{"formula": "NiCu3", "sg": "#25", "xc": "vdW-DF", "density of states within about 0.2 eV of the Fermi level [states/eV per atom]": 0.514}
{"formula": "ScBiO2Te", "sg": "#107", "case": "-3% biaxial strain in the (110) plane", "xc": "PET-OMAD-S (machine-learned potential)", "energy relative to the unstrained cell [meV/atom]": 19.43, "mean in-plane stress, positive in tension [GPa]": -6.054}